Formula  Method  Si–I distance in the transition state, breaking bond [angstrom]  Imaginary frequency of the transition state (magnitude, rigid slab) [cm⁻¹]  net Bader charge of the adsorbate at the transition state [e]  ZPE correction to the forward barrier [eV]
SiF₂I* → SiF₂* + I* on the Si-terminated Mo₃Si(110) surface  rev-vdW-DF2  3.94  23  -0.43  -0.01